First-principles data

| Crystal | Case | Theory | Remark | E_sol(Sm), bixbyite Sm2O3 consumed, monoclinic HfO2 released [eV per Sm] | Absolute change on doping in the vacuum-level difference between the two faces [eV] |
|---|---|---|---|---|---|
| M-phase (P21/c) HfO2 (001) film with 6 layers of metal ions and vacuum on both sides | 2×1 cell, bare, doped with 2 Sm for Hf and 1 O vacancy per 53 Å² cell, dopants in the middle layers | PBEsol on r2SCAN+rVV10 geometries | not checked against measurements; the doped film is only metastable | 0.828 | 0.50 |